Q: What does DFT-PBEsol give for InAl2N3 (space group P-3m1, #164) (uniaxial strain ∥ [1-100]: +3%, transverse dimensions constant)?
A: The strain-induced change in total energy is 11.44 meV atom⁻¹ and the uniaxial stress (tension positive) is 12.38 GPa.

Task: estimate the DFT-PBEsol result for TaWGeSi3 (space group P4mm, #99) (biaxial ε∥ = +0.8%, (100) plane).
Answer: calculated band gap 0.00 eV

Q: What does DFT (r2SCAN) give for ordered In0.8Al0.2Sb (space group R3m, #160)?
A: The atomic volume is 34.0 A^3/atom.

Q: What does DFT-PBEsol give for Sn3SeS2 (space group C2/m, #12)?
A: The ω_max(Γ) of the simulation cell is 196.7 cm⁻¹.